[r2SCAN meta-GGA] Ca2SiB7 [Cmmm]: calculated bandgap = 0.0 eV
[DD-r2SCANH with spin-orbit coupling] KNaBr2 [R-3m]: calculated bandgap = 7.3 eV
[r2SCAN+U] CrMoO3 [R3c]: calculated bandgap = 1.9 eV
[HSE06 hybrid DFT] Cs2NiSbAs [Ama2]: calculated bandgap = 1.5 eV